Crystal, System, Functional, Remark, Result
Pmc21 MgZnO2 doped with 1.3×10^21 cm^-3 Nb on Zn sites (6.25% substitution), "long-range-ordered alloy, regularly spaced neutral dopants, constrained to the pristine r2SCAN cell, no SO coupling", LAK on r2SCAN geometries, not checked against measurements, electron Fermi energy (EF − Ec) with the donors replaced by host atoms and their electrons compensated by jellium 1.086 eV
MgZnO2 (Pmc21) with Ga on 12.5% of the Zn sites (2.6×10²¹ cm⁻³), "ordered alloy, periodic array of neutral dopants, at the undoped r2SCAN lattice, no spin-orbit coupling", HSE06 on r2SCAN geometries, not checked against measurements, electron Fermi energy (EF − Ec) with the donors replaced by host atoms and their electrons compensated by jellium 1.692 eV
InGaZnO4 (space group R3m) doped with 1.4×10²¹ cm⁻³ Sb on 11.1% of the Zn sites, "crystalline, Ga and Zn in distinct layers, ordered neutral dopants, lattice constants fixed at pristine r2SCAN values, dopant site symmetry m, SOC neglected", r²SCAN, "not checked against measurements; another form is close in energy, and other methods may prefer it", electron Fermi energy (EF − Ec) with the donors replaced by host atoms and their electrons compensated by jellium 1.344 eV
"c-BN:Sn (F-43m) with Sn_B on 6.25% of B sites, 5.3×10²¹ cm⁻³", "without spin-orbit coupling, periodic arrangement of neutral dopant atoms, undoped bulk r2SCAN cell dimensions", r²SCAN, not checked against measurements, electron Fermi energy (EF − Ec) with the donors replaced by host atoms and their electrons compensated by jellium 1.132 eV
"S-substituted InSb (F-43m, 3.12% S occupancy on the Sb site, 4.5×10²⁰ cm⁻³)", "ordered neutral dopants, r2SCAN+rVV10 lattice parameters of the pristine host, spin-orbit coupling neglected", r²SCAN, not checked against measurements; the sampled k-points may miss some valleys, electron Fermi energy (EF − Ec) with the donors replaced by host atoms and their electrons compensated by jellium 0.938 eV
"c-BN:Si (F-43m) with Si_B on 3.12% of B sites, 2.7×10²¹ cm⁻³", "without spin-orbit coupling, periodic arrangement of neutral dopant atoms, undoped bulk r2SCAN cell dimensions", HSE06 on r2SCAN geometries, not checked against measurements, electron Fermi energy (EF − Ec) from the unperturbed host band structure at the same carrier concentration 0.762 eV; N(EF) of the undoped host with rigid bands filled to the same electron concentration 5.7e+21 per eV per cm³
"Pb-substituted In2O3 (Ia-3, 1.56% of In atoms replaced, dopant density 4.8×10²⁰ cm⁻³)", "neutral dopant in a periodic supercell, site coordinated by 6 O, undoped r2SCAN lattice parameters, site symmetry 2, without SOC", LAK on r2SCAN geometries, "not checked against measurements; another form is close in energy, and other methods may prefer it", electron Fermi energy (EF − Ec) from the unperturbed host band structure at the same carrier concentration 0.813 eV; N(EF) of the undoped host with rigid bands filled to the same electron concentration 1.1e+21 per eV per cm³
"substitutionally In-doped Zn2SnO4 (P4122) (12.5% of Zn sites, 3.1×10²¹ cm⁻³)", "neutral dopant in a periodic supercell, site coordinated by 4 O, undoped r2SCAN lattice parameters, site symmetry 2, without SOC", r²SCAN, "not checked against measurements; another form is close in energy, and other methods may prefer it", electron Fermi energy (EF − Ec) with the donors replaced by host atoms and their electrons compensated by jellium 1.935 eV